{"formula": "TaMoInC", "sg": "P-6m2", "xc": "HSE", "lowest optical phonon at the zone centre (negative if imaginary) [cm⁻¹]": 60.50}
{"formula": "NbMo3", "sg": "P4/mmm", "xc": "GGA-PBEsol", "remark": "doubtful", "mean Fermi velocity [10⁵ m/s]": 6.766}